First-principles data

triclinic As$_{3}$Br$_{4}$PPd$_{4}$ (space group P1, triclinic) / LAK (remark: doubtful: it includes the strain energy of another functional's geometry) / enthalpy of mixing ΔH$_{mix}$ from the P212121 end members PdPBr and PdAsBr: -18.81 meV/atom
monoclinic Pd2AsPBr2 (space group P21, No. 4) / LAK (remark: doubtful: it includes the strain energy of another functional's geometry) / enthalpy of mixing ΔH$_{mix}$ from the P212121 end members PdPBr and PdAsBr: -16.84 meV/atom